{"formula": "bare Si(100), with buckled dimers (p(2×2))", "case": "reaction SiCl4 → SiCl3* + Cl* (dissociative adsorption), simulation cell of area 1.18 nm²", "xc": "HSE06-D3(BJ)//r2SCAN+rVV10", "remark": "not checked against measurements", "adsorption energy before reaction (negative if bound) [eV]": -0.62, "reaction energy (from the separated reactants to the product) [eV]": -2.47, "reaction energy (from the separated reactants to the product, at the best site found) [eV]": -2.82}
{"formula": "alpha-cristobalite SiO2 (101) surface, single silanol coverage 4.9 /nm²", "case": "reaction O-Hf(NEtMe)3* + H2Se → O-Hf(NEtMe)2(SeH)* + HNEtMe (co-reactant's ligand exchange; following O-H* + Hf(NEtMe)4 → O-Hf(NEtMe)3* + HNEtMe; the grafted Hf is bonded to one O and one OH of the surface), surface supercell of 1.63 nm²", "xc": "RPBE//r2SCAN+rVV10", "remark": "not checked against measurements", "adsorption energy before reaction (negative if bound) [eV]": 0.16, "reaction energy (from the separated reactants to the separated products, at the best site found) [eV]": -1.04}